Simulation summary

* As4 Rh3 V1 (Pm, no. 6): DFT (LDA) net spin moment 0.07 Bohr magnetons per atom
* Co4 Ga3 Ta1 (I4/mmm, no. 139): mBEEF net spin moment 0.34 Bohr magnetons per atom
* Ni2 O6 Sr1 (P-31m, no. 162): rSCAN net spin moment 0.22 Bohr magnetons per atom
* Fe1 O6 Sb2 (P-31m, no. 162), P-31m order with 33% unlike pairs: DFT-r2SCAN net spin moment 0.46 Bohr magnetons per atom
* Sn2NiF6 (P-3), spins alternating (0001) planes: rVV10 net spin moment 0.00 Bohr magnetons per atom
* HTT La2NiO4, +2% biaxial strain in the (001) plane: DFT (LDA) net spin moment 0.13 Bohr magnetons per atom
* Fe6 Ga1 Ge1 (P4/mmm, no. 123): LAK net spin moment 1.93 Bohr magnetons per atom
* Pd2Pt3Ni2 (I4mm): DFT (LDA) net spin moment 0.25 Bohr magnetons per atom
* Ni2 O8 Ti3 (C2/m, no. 12): DFT-HSE06 net spin moment 0.31 Bohr magnetons per atom
* Co1 Pd5 (R32, no. 155), at 3 GPa: DFT (LDA) net spin moment 0.61 Bohr magnetons per atom
* Cu2 Fe1 (P21/m, no. 11): DFT-PBEsol (remark: not the ground state) net spin moment 0.00 Bohr magnetons per atom
* Cu1 Mg1 Mn1 Pt1 (F-43m, no. 216): DFT-PBEsol (remark: not the ground state) net spin moment 0.99 Bohr magnetons per atom
* Co2 Ir1 Nb1 (Fm-3m, no. 225): WC net spin moment 0.53 Bohr magnetons per atom
* Ga1 Mn2 N1 Ru1 (P4/mmm, no. 123): DFT-HSE06 net spin moment 1.39 Bohr magnetons per atom
* Cu1 Ir1 Ni1 (Imma, no. 74), at 4.5 GPa: DFT-r2SCAN net spin moment 0.51 Bohr magnetons per atom
* Co3 Cu1 Ni4 (P2/m, no. 10): GAM net spin moment 1.00 Bohr magnetons per atom